r2SCAN run on Na2Sc2S3Te (C2), using the Na2Al2S3Te cell parameters finished: theoretical Eg = 2.7 eV
PBEsol run on Cd3SSeTe (Imm2) finished: theoretical Eg = 0.4 eV
r2SCAN run on ThO2 (Fm-3m), at 6 GPa finished: theoretical Eg = 5.0 eV; vs expt.: ThO2 (Fm-3m) at ambient pressure: band gap 5.75 eV
HSEsol run on CaMg3Rh4N4 (I4/mmm) finished: theoretical Eg = 0.0 eV